Calculated properties

Task: estimate the DFT-r2SCAN result for Na$_3$KSiCN$_4$ in Cm.
Answer: relative permittivity ε$_r$ (electronic contribution, averaged over directions) 3.143 and directionally averaged long-wavelength refractive index 1.773

Task: estimate the AM05 result for tI16-B$_2$CO (P = 5 GPa).
Answer: relative permittivity ε$_r$ (electronic contribution, averaged over directions) 5.106, directionally averaged long-wavelength refractive index 2.260 and Δn (n$_e$ − n$_o$) 0.016

Q: What does DFT-r2SCAN give for ZnHgCa$_2$Se$_4$ in R3m (constrained to the Ca$_2$HgZnS$_4$ lattice) (remark: doubtful)?
A: The relative permittivity ε$_r$ (electronic contribution, averaged over directions) is 5.704 and the directionally averaged long-wavelength refractive index is 2.388.

Task: estimate the DFT-r2SCAN result for CsBiSeS in Cm.
Answer: relative permittivity ε$_r$ (electronic contribution, averaged over directions) 7.470 and directionally averaged long-wavelength refractive index 2.733

Task: estimate the DFT-PBEsol result for CuAl3P2Se2 in P-4m2 (remark: doubtful).
Answer: relative permittivity ε$_r$ (electronic contribution, averaged over directions) 8.300 and directionally averaged long-wavelength refractive index 2.881

Task: estimate the DFT-r2SCAN result for AuAsO$_2$ in P2$_1$/m (remark: doubtful: it relaxed to a cell whose proportions differ from the given one's by over 8%).
Answer: relative permittivity ε$_r$ (electronic contribution, averaged over directions) 6.260 and directionally averaged long-wavelength refractive index 2.502

Q: What does DFT-PBEsol give for Sr2HfS4 in I4/mmm (remark: doubtful)?
A: The relative permittivity ε$_r$ (electronic contribution, averaged over directions) is 7.386 and the directionally averaged long-wavelength refractive index is 2.718.

Task: estimate the DFT-r2SCAN result for LiNaK$_2$SSe in Pmm2.
Answer: relative permittivity ε$_r$ (electronic contribution, averaged over directions) 3.459 and directionally averaged long-wavelength refractive index 1.860

Q: What does DFT-r2SCAN give for Au$_2$InScO$_6$ in P2/m (remark: doubtful)?
A: The relative permittivity ε$_r$ (electronic contribution, averaged over directions) is 6.279 and the directionally averaged long-wavelength refractive index is 2.506.

Q: What does DFT-PBEsol give for ScKFr$_2$I$_6$ in Fm-3m (constrained to the Fr$_2$KYI$_6$ lattice)?
A: The relative permittivity ε$_r$ (electronic contribution, averaged over directions) is 3.553, the directionally averaged long-wavelength refractive index is 1.885 and the Δn (n$_e$ − n$_o$) is 0.000.

Task: estimate the DFT-PBEsol result for Al$_2$InN$_3$ in P3m1 (under biaxial strain of +2.25% in the (10-10) plane) (remark: doubtful).
Answer: relative permittivity ε$_r$ (electronic contribution, averaged over directions) 5.895 and directionally averaged long-wavelength refractive index 2.428

Task: estimate the DFT-r2SCAN result for BaWSe4 in I41/amd (-1% biaxial strain in the (001) plane) (remark: doubtful).
Answer: relative permittivity ε$_r$ (electronic contribution, averaged over directions) 5.127 and directionally averaged long-wavelength refractive index 2.264

Q: What does r2SCAN+D3(BJ) give for Y2Ag2Se3S in Cm (at 8 GPa)?
A: The relative permittivity ε$_r$ (electronic contribution, averaged over directions) is 7.912 and the directionally averaged long-wavelength refractive index is 2.813.

Q: What does DFT-PBEsol give for NbLuO$_4$ in P4/nbm?
A: The relative permittivity ε$_r$ (electronic contribution, averaged over directions) is 5.198, the directionally averaged long-wavelength refractive index is 2.280 and the Δn (n$_e$ − n$_o$) is 0.061.

Task: estimate the r2SCAN+D3(BJ)-ATM result for Li2Al2S3Se in C2.
Answer: relative permittivity ε$_r$ (electronic contribution, averaged over directions) 4.174 and directionally averaged long-wavelength refractive index 2.043

Q: What does DFT (LDA) give for spinel CdIn2O4 in Fd-3m (remark: doubtful)?
A: The relative permittivity ε$_r$ (electronic contribution, averaged over directions) is 5.054 and the directionally averaged long-wavelength refractive index is 2.248.

Q: What does DFT-PBEsol give for AgLi$_2$PSe$_4$ in I-42m?
A: The relative permittivity ε$_r$ (electronic contribution, averaged over directions) is 7.191 and the directionally averaged long-wavelength refractive index is 2.682.

Q: What does DFT-r2SCAN give for LiIrSe2 in No. 166 (biaxially strained by +1.5% in the (11-20) plane) (remark: doubtful)?
A: The relative permittivity ε$_r$ (electronic contribution, averaged over directions) is 11.12 and the directionally averaged long-wavelength refractive index is 3.334.

Q: What does DFT-PBEsol give for Hf$_2$PbBaO$_6$ in Imm2?
A: The relative permittivity ε$_r$ (electronic contribution, averaged over directions) is 5.386 and the directionally averaged long-wavelength refractive index is 2.321.

Task: estimate the r2SCAN+D3(BJ) result for NaSr2LaSe4 in P2/m (-1.5% biaxial strain in the (001) plane).
Answer: relative permittivity ε$_r$ (electronic contribution, averaged over directions) 5.154 and directionally averaged long-wavelength refractive index 2.270

Q: What does EV93 give for Mg2V2O7 in C2/m (-1% biaxial strain in the (100) plane)?
A: The relative permittivity ε$_r$ (electronic contribution, averaged over directions) is 4.095 and the directionally averaged long-wavelength refractive index is 2.024.

Task: estimate the r2SCAN+D3(BJ)-ATM result for Sr3V2O8 in R-3m.
Answer: relative permittivity ε$_r$ (electronic contribution, averaged over directions) 3.612, directionally averaged long-wavelength refractive index 1.901 and Δn (n$_e$ − n$_o$) 0.012

Q: What does DFT-r2SCAN give for SnHgK$_2$SSe$_3$ in Cm (remark: doubtful)?
A: The relative permittivity ε$_r$ (electronic contribution, averaged over directions) is 5.234 and the directionally averaged long-wavelength refractive index is 2.288.

Q: What does DFT-PBEsol give for ScAgW2O8 in I-4m2 (at 7.5 GPa) (remark: doubtful)?
A: The relative permittivity ε$_r$ (electronic contribution, averaged over directions) is 4.887 and the directionally averaged long-wavelength refractive index is 2.211.